formula  symmetry  case  functional  remark  result
4H-carborundum  -  vacancy–Cl defect pair (Vac_C–Cl_C), kk configuration on C sites, total magnetic moment 0 μ_B for q = +3 and 1 μ_B for q = +2, metastable configuration for q = +3  HISS  such values missed their lab check  ΔE_rel at q = +3, initial geometry q = +2 0.65 eV; Huang–Rhys factor S for relaxation in charge state +3 from the geometry of charge state +2 16; ħΩ (charge +3, +3/+2 configuration coordinate) 37 meV; ΔE_rel at q = +2, initial geometry q = +3 0.68 eV; Huang–Rhys factor S for relaxation in charge state +2 from the geometry of charge state +3 15; ħΩ (charge +2, +3/+2 configuration coordinate) 40 meV
diamond-cubic Ge  Fd-3m  Ga on Ge's site next to a vacancy of Ge, net spin 0 μB at charge -1 and 1 μB at charge -2  HISS  the spin is unsure; such values missed their lab check  ΔE_rel at q = -1, initial geometry q = -2 0.07 eV; Huang–Rhys factor S for relaxation in charge state -1 from the geometry of charge state -2 6.8; ħΩ (charge -1, -1/-2 configuration coordinate) 10 meV; ΔE_rel at q = -2, initial geometry q = -1 0.10 eV; Huang–Rhys factor S for relaxation in charge state -2 from the geometry of charge state -1 8.8; ħΩ (charge -2, -1/-2 configuration coordinate) 11 meV
β-trisilicon tetranitride  -  interstitial B  DD-RSH-CAM  a lower state may be missing; the guest may have taken a host atom's site; this method missed its lab check on levels  reorganization energy for hole capture by the q = 0 defect 0.93 eV; average phonon energy ⟨ħω⟩ for hole trapping at a defect of charge 0 71 meV; lower bound to the Huang-Rhys S factor for hole capture at a centre in charge state 0 12.9; classical barrier ΔE_b for non-radiative hole capture in the 0 charge state 2.82 eV; emission maximum assuming radiative hole capture by a center of charge 0 3.23 eV; PL band width W(300 K) for hole capture by the 0 state 0.65 eV
wurtzite GaN  P63mc  K on Ga's site, net spin 1 μB at charge -1 and 0 μB at charge -2  r²SCAN  such values missed their lab check  ΔE_rel at q = -1, initial geometry q = -2 0.33 eV; Huang–Rhys factor S for relaxation in charge state -1 from the geometry of charge state -2 9.2; ħΩ (charge -1, -1/-2 configuration coordinate) 24 meV; ΔE_rel at q = -2, initial geometry q = -1 0.57 eV; Huang–Rhys factor S for relaxation in charge state -2 from the geometry of charge state -1 16; ħΩ (charge -2, -1/-2 configuration coordinate) 29 meV
monoclinic gallia  -  Cu incorporated on the Ga sublattice, gallium site having 6 oxygen neighbours, mean distance 2.00 Å, excess of spin-up over spin-down worth 2 μB at charge 0 and 1 μB at charge -1  HSE06  such values missed their lab check  ΔE_rel at q = 0, initial geometry q = -1 0.95 eV; Huang–Rhys factor S for relaxation in charge state 0 from the geometry of charge state -1 18; ħΩ (charge 0, 0/-1 configuration coordinate) 45 meV; ΔE_rel at q = -1, initial geometry q = 0 1.00 eV; Huang–Rhys factor S for relaxation in charge state -1 from the geometry of charge state 0 21; ħΩ (charge -1, 0/-1 configuration coordinate) 41 meV
GeSi3  P-4m2  Er incorporated on the Si sublattice, ordered alloy, 2g site coordinated by 2 Si and 2 Ge, mean distance 2.38 Å  DD-RSH-CAM  a charge may not be stable; unreliable, as a larger cell changes the relaxation energy greatly; this method missed its lab check on levels  d_FC (electron capture, initial charge state 0) 0.64 eV; mean phonon energy ħω for electron capture at q = 0 12 meV
low quartz (silicon dioxide)  -  interstitial Na, M_tot = 0 μ_B at q = +1, M_tot = 1 μ_B at q = 0  r²SCAN  one charge is never the lowest (negative U); such values missed their lab check  ΔE_rel at q = +1, initial geometry q = 0 3.28 eV
alpha-Al2O3  R-3c  vacancy of O, net spin 0 μB at charge 0 and 1 μB at charge -1  HSE06  one charge is never the lowest (negative U); such values missed their lab check  ΔE_rel at q = 0, initial geometry q = -1 1.87 eV; Huang–Rhys factor S for relaxation in charge state 0 from the geometry of charge state -1 42; ħΩ (charge 0, 0/-1 configuration coordinate) 39 meV; ħΩ (charge -1, 0/-1 configuration coordinate) 36 meV; PL band width W(0 K) for hole capture by the -1 state 0.72 eV
monoclinic hafnium dioxide  P21/c  H–F defect pair (H_i–F_O), oxygen site having 3 hafnium neighbours, mean distance 2.08 Å, excess of spin-up over spin-down worth 0 μB at charge 0 and 1 μB at charge -1  r²SCAN  one charge is never the lowest (negative U); one charge would lose its carrier to a band; such values missed their lab check  ΔE_rel at q = 0, initial geometry q = -1 0.84 eV; Huang–Rhys factor S for relaxation in charge state 0 from the geometry of charge state -1 20; ħΩ (charge 0, 0/-1 configuration coordinate) 33 meV; ħΩ (charge -1, 0/-1 configuration coordinate) 23 meV
diamond (carbon)  -  substitutional Hg, M_tot = 1 μ_B at q = -1, M_tot = 0 μ_B at q = -2  r²SCAN  such values missed their lab check  ΔE_rel at q = -1, initial geometry q = -2 0.10 eV; Huang–Rhys factor S for relaxation in charge state -1 from the geometry of charge state -2 2.9; ħΩ (charge -1, -1/-2 configuration coordinate) 36 meV; ΔE_rel at q = -2, initial geometry q = -1 0.11 eV; Huang–Rhys factor S for relaxation in charge state -2 from the geometry of charge state -1 3.0; ħΩ (charge -2, -1/-2 configuration coordinate) 36 meV
HfZrO4 (hafnium zirconate)  Pc  Co incorporated on the Hf sublattice, M_tot = 5 μ_B at q = 0, M_tot = 4 μ_B at q = -1  DD-r²SCAN  the same atoms are lower as another defect; such values missed their lab check  ΔE_rel at q = 0, initial geometry q = -1 1.11 eV; Huang–Rhys factor S for relaxation in charge state 0 from the geometry of charge state -1 32; ħΩ (charge 0, 0/-1 configuration coordinate) 29 meV; ΔE_rel at q = -1, initial geometry q = 0 1.26 eV; Huang–Rhys factor S for relaxation in charge state -1 from the geometry of charge state 0 34; ħΩ (charge -1, 0/-1 configuration coordinate) 32 meV
hexagonal lanthanum(III) oxide  P-3m1  O vacancy defect, O site, CN = 4 (La), d_avg = 2.39 Å, M = 0 μB (q = +2), 1 μB (q = +1), metastable at q = +1  HISS  such values missed their lab check  ΔE_rel at q = +2, initial geometry q = +1 1.13 eV; Huang–Rhys factor S for relaxation in charge state +2 from the geometry of charge state +1 41; ħΩ (charge +2, +2/+1 configuration coordinate) 23 meV; ΔE_rel at q = +1, initial geometry q = +2 1.20 eV; Huang–Rhys factor S for relaxation in charge state +1 from the geometry of charge state +2 42; ħΩ (charge +1, +2/+1 configuration coordinate) 24 meV